Calculated properties

Pt₂HfS₃Se₃ (P3m1), phosphorus dopant on a sulfur site (P_S) (site 1 of 3), sublattice concentration 1/12 | DD-r²SCANH (remark: doubtful) | net spin moment of the cell: 0.500 μB | largest spin moment on one atom: 0.069 μB
NaO2Br (P21/c), neutral Br vacancy, 32-atom cell | LDA (remark: doubtful) | net spin moment of the cell: 0.000 μB | largest spin moment on one atom: 0.000 μB
NiC₂N₂S₂ (C2/m), platinum dopant on a nickel site (Pt_Ni), sublattice concentration 1/4 | rVV10 | net spin moment of the cell: 6 μB | largest spin moment on one atom: 1.330 μB
SnGe2Si3N8 (R3m), Bi substituting for Ge (4-fold site), 1 in 4 | N12 (remark: doubtful) | net spin moment of the cell: 0.344 μB | largest spin moment on one atom: 0.096 μB